First-principles data

Within r²SCAN, orthorhombic Ba3SrCa4Bi4S2 (#38) is found to have a volume of 36.0 Å^3/atom. Within GGA-PBEsol, Ti2NiPd3Si2Ge2 (C2) is found to have a volume of 14.9 Å^3/atom.